cubic O12 Sr3 Ti5 (space group Ia-3d)
functional: r2SCAN+U
mass density: 4.29 g/cm3
formation energy with respect to competing phases: 31 meV per atom

cubic Ge12 La1 Pt4 (space group Im-3)
functional: r2SCAN
bulk modulus K: 118 GPa

triclinic Ag2 B1 Ga1 Se4 (space group P1), spin polarisation off
functional: r2SCAN+rVV10
E<sub>f</sub>: -0.3 eV/atom

tetragonal dysprosium arsenate (space group I4<sub>1</sub>/amd)
functional: r2SCANh
ion-clamped dielectric constant: 3.24
lowest optical phonon frequency ω<sub>opt</sub>(Γ): 95 cm-1
highest zone-centre vibrational frequency including the LO shift: 958 cm-1